{"compound": "lanthanum nickel manganite (La2NiMnO6)", "space_group": "No. 225", "method": "r2SCAN, fitted with further neighbours", "coupling between nearest neighbours by a fit to many orders (positive if antiferromagnetic) [meV]": -20.1}